- reactant complex of the gas-phase ligand exchange Ru(EtCp)2 + AlH3 → RuH(EtCp) + AlH2(EtCp), singlet spin state: ωB97X-D3(BJ) Ru-C distance (bond that the reaction breaks) 2.15 Å, Ru-C Mayer bond order (bond that the reaction breaks) 2.30, Al-H distance (bond that the reaction breaks) 1.59 Å, Al-H Mayer bond order (bond that the reaction breaks) 0.96, Ru-H distance (bond that the reaction forms) 4.68 Å, Ru-H Mayer bond order (bond that the reaction forms) 0.00
- the transition state of the gas-phase reaction Ru(C2H5)Cp(CO)2 + Si(OH)(NH2)3 → Ru(OSi(NH2)3)(C2H5)(CO)2 + CpH, singlet path; second reactant: a molecular model of a silanol on nitride; surface modeled: silicon nitride: ωB97X-D3(BJ) (remark: another of the model's groups binds in the highest saddle, which may lie too low) Ru-C distance (breaking bond) 2.62 Å, Ru-C Mayer bond order (breaking bond) 0.54, H-O distance (breaking bond) 1.26 Å, H-O Mayer bond order (breaking bond) 0.37, Ru-O distance (forming bond) 2.15 Å, Ru-O Mayer bond order (forming bond) 0.36